DFT results

When decohesion at a (111) layer of chromium atoms substituting for rhodium in Rh (metallic rhodium) (Fm-3m) (chromium sheet concentration 4.0/nm², equivalent to 1 in every 4 primitive planar cells, neutral supercell, split at an interlayer distance of 2.19 Å) is calculated with r2SCAN (remark: this method missed its lab check; r2SCAN probably overstates the clean faces' magnetism), the change in relaxed work of separation per Cr atom (bulk-to-surface segregation energy, negative if embrittling) is 0.08 eV and the relative change in relaxed W_sep vs. the pure crystal is 1.1 %.